DFT results

When the cubic Mg3 Sc1(111) surface (Pm3̄m) (thickness t = 7.8 Å) is calculated with DFT (PBE), the N(E) within ~0.2 eV of EF is 1.028 states/eV per atom.

We ran DFT (PBE) on orthorhombic As1 Bi2 Ga3 (Imm2) (remark: doubtful) and found that its N(E) within ~0.2 eV of EF is 0.062 states/eV per atom.

When the tetragonal Al3 Ru2(001) surface (I4/mmm) (thickness t = 14.3 Å) is calculated with DFT (PBEsol) (remark: doubtful), the N(E) within ~0.2 eV of EF is 0.205 states/eV per atom.

When the cubic Al1 Sc3(111) surface (Pm3̄m) (thickness t = 5.1 Å) is calculated with DFT-LDA, the N(E) within ~0.2 eV of EF is 1.752 states/eV per atom.

We ran DFT (PBEsol) on the (001) surface of SbTe2I (Pmma) (11.3 Å film) and found that its N(E) within ~0.2 eV of EF is 0.232 states/eV per atom.

We ran DFT (PBEsol) on the L10 NiCu(110) surface (thickness t = 3.5 Å) (remark: doubtful) and found that its N(E) within ~0.2 eV of EF is 1.839 states/eV per atom.

When hexagonal Co1 Pd1 (P6̄m2) is calculated with PBE+rVV10L, the N(E) within ~0.2 eV of EF is 1.023 states/eV per atom, the average vF is 3.332 10⁵ m/s, the DOS spin polarization near EF is -74.16 % and the highest spin moment of any atom is 1.936 μ_B. Measurements on Co1 Pd1 (phase not stated) find an ordered moment of 2 μB (for Co, neutron diffraction).

We ran DFT (PBE) on the hexagonal C2 Si1 Ta1(101̄0) surface (P6₃mc) (thickness t = 5.6 Å) and found that its N(E) within ~0.2 eV of EF is 0.404 states/eV per atom.

We ran DFT (PBEsol) on the (11-20) surface of VSiC2 (R3m) (9.3 Å film) and found that its N(E) within ~0.2 eV of EF is 0.453 states/eV per atom.

We ran DFT (PBEsol) on a (100)-oriented film of Cu2 Ge2 Th1 (thickness: approx. 8 Å, indexing: ordered cell, substitution: Ag for outermost Cu) and found that its N(E) within ~0.2 eV of EF is 0.557 states/eV per atom.

We ran DFT (r2SCAN) on the fcc Pd(110) surface (thickness t = 9.6 Å) (remark: doubtful: the average over energy may be far from the value at the Fermi level itself, and can even change the other way) and found that its N(E) within ~0.2 eV of EF is 2.105 states/eV per atom.

We ran DFT (r2SCAN) on tetragonal Ir1 La1 Si3 (I4mm) and found that its N(E) within ~0.2 eV of EF is 0.306 states/eV per atom.